Calculated properties

Calculations on SiGeO4 [I-4m2] with PBEsol yield an average volume per atom of 10 A^3/atom.